Calculations on Sr6Mg23 (Fm-3m) with fully quasi-harmonic phonons in HSE06 (with r2SCAN's k-mesh correction) yield a full-QHA orientation-averaged linear expansion coefficient α_L at room temperature with the HSE06 hybrid functional of 24.6 ppm/°C. With fully quasi-harmonic phonons in HSE06 (with r2SCAN's k-mesh correction), we obtain for In2AsP (P-4m2) a full-QHA orientation-averaged linear expansion coefficient α_L at room temperature with the HSE06 hybrid functional of 5.2 ppm/°C. Calculations on orthorhombic GdAlO3 with HSE06 hybrid DFT yield a full-QHA orientation-averaged linear expansion coefficient α_L at room temperature with the HSE06 hybrid functional of 7.1 ppm/°C and a fraction of the positive expansion contribution compensated by NTE modes (mode Grüneisen parameter γ_i < 0) at room temperature, calculated with HSE06 of 0.00 %. Calculations on BiSc3Te2 (Immm) with fully quasi-harmonic phonons in HSE06 (with r2SCAN's k-mesh correction) yield a full-QHA orientation-averaged linear expansion coefficient α_L at room temperature with the HSE06 hybrid functional of 15.6 ppm/°C. Calculations on CaGa2 (P63/mmc) with fully quasi-harmonic phonons in HSE06 (with r2SCAN's k-mesh correction) yield a full-QHA orientation-averaged linear expansion coefficient α_L at room temperature with the HSE06 hybrid functional of 21.3 ppm/°C. With fully quasi-harmonic phonons in HSE06 (with r2SCAN's k-mesh correction), we obtain for MgHgTe2 (I-42d) a full-QHA orientation-averaged linear expansion coefficient α_L at room temperature with the HSE06 hybrid functional of 7.1 ppm/°C. Calculations on Hf3RhO (Cmcm) with fully quasi-harmonic phonons in HSE06 (with r2SCAN's k-mesh correction) yield a full-QHA orientation-averaged linear expansion coefficient α_L at room temperature with the HSE06 hybrid functional of 11.6 ppm/°C. With fully quasi-harmonic phonons in HSE06 (with r2SCAN's k-mesh correction), we obtain for CaRh2O4 (Pnma) a full-QHA orientation-averaged linear expansion coefficient α_L at room temperature with the HSE06 hybrid functional of 6.9 ppm/°C. Calculations on SrGa2S4 (Cccm) with fully quasi-harmonic phonons in HSE06 (with r2SCAN's k-mesh correction) yield a full-QHA orientation-averaged linear expansion coefficient α_L at room temperature with the HSE06 hybrid functional of 16.5 ppm/°C. Calculations on Sc3GaC (Pm-3m) with fully quasi-harmonic phonons in HSE06 (with r2SCAN's k-mesh correction) yield a full-QHA orientation-averaged linear expansion coefficient α_L at room temperature with the HSE06 hybrid functional of 7.9 ppm/°C. Calculations on MgAl2GeN4 (Pmn21) with fully quasi-harmonic phonons in HSE06 (with r2SCAN's k-mesh correction) yield a full-QHA orientation-averaged linear expansion coefficient α_L at room temperature with the HSE06 hybrid functional of 3.5 ppm/°C. With fully quasi-harmonic phonons in HSE06 (with r2SCAN's k-mesh correction), we obtain for BeZnSn2As4 (I-42m) a full-QHA orientation-averaged linear expansion coefficient α_L at room temperature with the HSE06 hybrid functional of 6.4 ppm/°C. With fully quasi-harmonic phonons in HSE06 (with r2SCAN's k-mesh correction), we obtain for wolframite-type ScTaO4 a full-QHA orientation-averaged linear expansion coefficient α_L at room temperature with the HSE06 hybrid functional of 4.3 ppm/°C. With fully quasi-harmonic phonons in HSE06 (with r2SCAN's k-mesh correction), we obtain for GaF3 (R-3c) a full-QHA orientation-averaged linear expansion coefficient α_L at room temperature with the HSE06 hybrid functional of 23.8 ppm/°C. Calculations on wurtz-stannite Cu2MgSiSe4 with fully quasi-harmonic phonons in HSE06 (with r2SCAN's k-mesh correction) yield a full-QHA orientation-averaged linear expansion coefficient α_L at room temperature with the HSE06 hybrid functional of 11.1 ppm/°C. With fully quasi-harmonic phonons in HSE06 (with r2SCAN's k-mesh correction), we obtain for antiperovskite Lu3AlC a full-QHA orientation-averaged linear expansion coefficient α_L at room temperature with the HSE06 hybrid functional of 7.9 ppm/°C. With fully quasi-harmonic phonons in HSE06 (with r2SCAN's k-mesh correction), we obtain for SmPdSb2 (P4/nmm) a full-QHA orientation-averaged linear expansion coefficient α_L at room temperature with the HSE06 hybrid functional of 14.6 ppm/°C. Calculations on ZnInAlTe4 (I-4) with fully quasi-harmonic phonons in HSE06 (with r2SCAN's k-mesh correction) yield a full-QHA orientation-averaged linear expansion coefficient α_L at room temperature with the HSE06 hybrid functional of 9.4 ppm/°C. Calculations on CuInSnSe4 (Imma) with HSE06 hybrid DFT yield a full-QHA orientation-averaged linear expansion coefficient α_L at room temperature with the HSE06 hybrid functional of 14.9 ppm/°C, a fraction of the positive expansion contribution compensated by NTE modes (mode Grüneisen parameter γ_i < 0) at room temperature, calculated with HSE06 of 3 % and a thermoelastic relaxation strength Δ_TE (HSE06, T = 300 K) of 18.40 parts per thousand. With fully quasi-harmonic phonons in HSE06 (with r2SCAN's k-mesh correction), we obtain for zinc-blende MgTe a full-QHA orientation-averaged linear expansion coefficient α_L at room temperature with the HSE06 hybrid functional of 6.0 ppm/°C. With fully quasi-harmonic phonons in HSE06 (with r2SCAN's k-mesh correction), we obtain for zircon (ZrSiO4) a full-QHA orientation-averaged linear expansion coefficient α_L at room temperature with the HSE06 hybrid functional of 2.9 ppm/°C. In the lab, it shows a linear thermal expansion coefficient of 4.5 10⁻⁶/K (zircon, 298 to 1273 K, mean). With fully quasi-harmonic phonons in HSE06 (with r2SCAN's k-mesh correction), we obtain for CaCN2 (R-3m) a full-QHA orientation-averaged linear expansion coefficient α_L at room temperature with the HSE06 hybrid functional of 10.8 ppm/°C. With fully quasi-harmonic phonons in HSE06 (with r2SCAN's k-mesh correction), we obtain for kesterite-type Ag2ZnGeS4 a full-QHA orientation-averaged linear expansion coefficient α_L at room temperature with the HSE06 hybrid functional of 9.3 ppm/°C. With fully quasi-harmonic phonons in HSE06 (with r2SCAN's k-mesh correction), we obtain for Mg3ZnSe4 (P-43m) a full-QHA orientation-averaged linear expansion coefficient α_L at room temperature with the HSE06 hybrid functional of 6.7 ppm/°C.